Computed values

According to optB88-vdW//rev-vdW-DF2, the reaction Ir(EtCp)(cod)* → Ir(cyclo[CCH2CH2CHCHCH2CH2CH])(EtCp)* + H* on Ir(111) precovered with 1.2 (EtCp) per nm² (1.61 nm² cell, cod: 1,5-cyclooctadiene) (remark: the same calculation in rev-vdW-DF2 missed its lab check on clean surfaces' barriers; it binds differently on the clean surface) has a ΔE_TS relative to the clean surface (gas-phase reference for both) of 0.03 eV.

At the RPBE//rev-vdW-DF2 level, the reaction Mo(N(CH3)2)4* → Mo(CH3NCH2)(N(CH3)2)3* + H* on Si-terminated tetragonal MoSi2(112) precovered with 15.7 Si per nm² (supercell area of 1.65 nm²) (remark: the barrier may be too high, as the path starts above the reactants' lowest state; the layer rearranges into a lower form than its reference; the search may have missed a lower arrangement of the layer; the layer is metastable; the clean surface's value is doubtful; it binds differently on the clean surface) shows a ΔE_TS relative to the clean surface (gas-phase reference for both) of -0.62 eV.

At the rev-vdW-DF2 level, the fragmentation of adsorbed Rh(CH2CHCH2) into one Rh adatom and adsorbed CH2CHCH2 on Rh(111) already carrying 11.9 O adatoms per square nanometer (supercell area of 1.01 nm²) (remark: this method missed its lab check on clean surfaces' barriers; the barrier may be too high, as the path starts above the reactants' lowest state; the layer rearranges into a higher form than its reference, and a lower one may exist) shows a ΔE_TS relative to the clean surface (gas-phase reference for both) of 2.20 eV.

At the optB88-vdW//rev-vdW-DF2 level, the reaction MoCp(CO)2(NO)* → MoCp(CO)(NO)* + CO* on Mo(110) precovered with 1.1 (Cp) per nm² (supercell area of 1.75 nm²) (remark: the same calculation in rev-vdW-DF2 missed its lab check on clean surfaces' barriers; the barrier may be too high, as the path starts above the reactants' lowest state; the clean surface's value is doubtful) shows a ΔE_TS relative to the clean surface (gas-phase reference for both) of 0.07 eV.

At the optB88-vdW//rev-vdW-DF2 level, the reaction H2O* → OH* + H* on Ru(0001) precovered with 1.3 PhEt per nm² (1.59 nm² cell, PhEt: ethylbenzene) (remark: the same calculation in rev-vdW-DF2 missed its lab check on clean surfaces' barriers; the clean surface's cell may differ in width) shows a ΔE_TS relative to the clean surface (gas-phase reference for both) of -0.16 eV.

According to optB88-vdW//rev-vdW-DF2, the reaction Cu(hfac)(vtms)* → Cu(hfac)* + vtms* on Al-terminated θ-CuAl2(001) precovered with 5.5 CH3 per nm² (1.83 nm² cell, hfac: hexafluoroacetylacetonate, vtms: vinyltrimethylsilane, SiC5H12) (remark: the same calculation in rev-vdW-DF2 missed its lab check on clean surfaces' barriers; the saddle has no imaginary mode on a rigid slab; the surface itself rearranges; the layer rearranges into a higher form than its reference, and a lower one may exist; the clean surface's value is doubtful; further bonds break past the saddle) has a ΔE_TS relative to the clean surface (gas-phase reference for both) of 1.26 eV.

At the rev-vdW-DF2 level, the reaction Si3H8* → SiH3SiH2* + SiH3* on Si-terminated C54-TiSi2(111) precovered with 10.3 Cl per nm² (1.36 nm² cell) (remark: this method missed its lab check on clean surfaces' barriers; the layer has a lower arrangement that the search missed; the saddle has no imaginary mode on a rigid slab; the surface itself rearranges; counts from the reactant's rearranged layer; the top may be too high, as its layer is in a higher form than the reactant's; may include a further rebuilding of the surface; it binds differently on the clean surface) shows a ΔE_TS relative to the clean surface (gas-phase reference for both) of 2.38 eV.

At the optB88-vdW//rev-vdW-DF2 level, the reaction Al(C2H5)3* → Al(C2H5)2* + C2H5* on Al/Ni-terminated NiAl(110) precovered with 3.0 (Cp) per nm² (1.64 nm² cell) (remark: the same calculation in rev-vdW-DF2 missed its lab check on clean surfaces' barriers; it binds differently on the clean surface; the clean surface's cell may differ in width) shows a ΔE_TS relative to the clean surface (gas-phase reference for both) of 1.26 eV.

At the rev-vdW-DF2 level, the reaction CH* → C* + H* on Al/Sc-terminated Al3Sc(111) precovered with 14.6 N per nm² (supercell area of 1.16 nm²) (remark: this method missed its lab check on clean surfaces' barriers; the layer has a lower arrangement that the search missed; the barrier may be too high, as the path starts above the reactants' lowest state; the surface itself rearranges; counts from the reactant's rearranged layer; may include a further rebuilding of the surface) shows a ΔE_TS relative to the clean surface (gas-phase reference for both) of -0.11 eV.

According to RPBE//rev-vdW-DF2, the reaction H2* → 2 H* on Ni/Si-terminated NiSi(111) precovered with 2.6 Si per nm² (supercell area of 1.16 nm²) (remark: it binds differently on the clean surface) has a ΔE_TS relative to the clean surface (gas-phase reference for both) of 0.34 eV.